Calculated properties

- Li2Cu2ZrS4 (C2/m): r2SCAN meta-GGA electron density of states mass 0.69 m_e, effective density of conduction states at 300 K 1.4e+19 per cm³, distance to the next conduction band 1.57 eV, hole mass 0.94 m_e, hole density of states mass 1.8 m_e, effective density of valence states at 300 K 5.9e+19 per cm³
- InTa3(PO4)6 (Pc): r2SCAN meta-GGA energy above hull 0.0 meV/atom, cohesive energy 6.00 eV/atom, density 4.37 g/cm³, formation energy with spin-orbit coupling -2.627 eV/atom
- In3Ag2NiMg3 (P-62m, no. 189): r2SCAN meta-GGA mean Bader basin volume (Mg) 6.7 Å³, mean Bader basin volume (Ni) 17.9 Å³, mean Bader basin volume (Ag) 28.9 Å³, mean Bader basin volume (In) 25.2 Å³
- Bi2Ag2Ca (Cmcm, no. 63): r2SCAN+rVV10 reflectance (450 nm) 42 %, reflectance (550 nm) 44 %, reflectance (633 nm) 59 %, reflectance (650 nm) 62 %
- TiPaAlO6 (P-31c, no. 163): r2SCAN meta-GGA hole mass (in the ab plane) 5.7 m_e, hole mass (along c) 1.6 m_e
- RbYGeS3 (P21/m): r2SCAN+rVV10 field gradient Vzz (Rb) -3.99 ×10²¹ V/m², field gradient's asymmetry (Rb) 0.48, quadrupole coupling size (Rb) 12.9 MHz, highest NQR line (Rb) 6.69 MHz, field gradient Vzz (Y) 1.69 ×10²¹ V/m², field gradient's asymmetry (Y) 0.70
- MoGeAs (C2/m, no. 12): r2SCAN meta-GGA elastic constant (C46) 12.8 GPa
- PuAg2Cl6 (P42/mnm, no. 136): r2SCAN+U electrons per atom (filled shells, Ag 4d) 9.9, band centre from the valence band top (filled shells, Ag 4d) -1.86 eV, electrons per atom (filled shells, Pu 6d) 2.1, electrons per atom (filled shells, Pu 5f) 4.9, band centre from the valence band top (filled shells, Pu 5f) -2.36 eV, electrons per atom (filled shells, Cl 3p) 5.4
- Li2Pt3B (P4332): r2SCAN meta-GGA density 13 g/cm³
- Ga5CuS8 (C2, no. 5): r2SCAN meta-GGA field gradient Vzz (Cu) 0.81 ×10²¹ V/m², field gradient's asymmetry (Cu) 0.70, quadrupole coupling size (Cu) 4.32 MHz, highest NQR line (Cu) 2.33 MHz
- RbH2BrF8 (C2/m, no. 12): r2SCAN shifted to the HSE06 gap refractive index at long wavelengths 1.58, electronic permittivity 2.48, refractive index at 589 nm 1.61, birefringence at long wavelengths 0.040, birefringence at 589 nm 0.038, Abbe number 23
- PuAc3Rb3O8 (R-3m, no. 166): r2SCAN meta-GGA energy of formation -2.89 eV per atom